At the r2SCAN level, MgAu2Zn2Ga2 (space group C2/m) shows a density of states at the Fermi energy including spin-orbit interaction of 0.21 per eV per atom.
According to r2SCAN, Al2AuPt (space group P4mm) has a density of states at the Fermi energy including spin-orbit interaction of 0.27 per eV per atom.